According to r2SCAN with semicore states, an O atom (bonded to 1 In and 2 Ga at 1.81 to 2.15 Å) in low-density amorphous InGaZnO4 (5.53 g/cm³) (pristine, quenched model 5) (remark: such values missed their lab check; a learned potential made the glass) has a ¹⁷O quadrupole coupling C_Q (eQV_zz/h) of 5.67 MHz.